First-principles data

amorphous InGaZnO4 generated with a cooling rate of 270 K/ps, O atom (neighbours Ga at 1.84 Å (which has 4 O), In at 2.05 Å (4 O), In at 2.20 Å (6 O)), defect-free, quenched sample 2, 1 eV broadening, energy scale calibrated to ZnO's measured peak / LAK with a full core hole on r²SCAN geometries (remark: not checked against measurements; a learned potential made the glass) / O K-edge absorption intensity at the top of peak 1 of 3 (as a cross section): 1.02 Mb / σ_peak (O K-edge, 2nd of 3 peaks): 0.73 Mb / absolute height of the 3rd of 3 oxygen K-edge absorption peaks: 0.37 Mb
α-cristobalite SiO2(101) with 4.9 Q³ silanols/nm², C atom (in C4H11NSi; bonded to 3 H and C; one of 2 alike) of the adsorbed product of the step O-SiH2(NEt2)* + H → O-SiH(NEt2)* + H2 (earlier: SiH2(NEt2)2 binds at O-H and loses NEt2 as HNEt2), coverage 0.61 per nm² / HSE06 ΔSCF on r²SCAN+rVV10 geometries (remark: not checked against measurements; the product may have lower forms) / core-level C 1s binding-energy shift (relative to C bonded to 3 H and C in gaseous SiH2(NEt2)2): 0.13 eV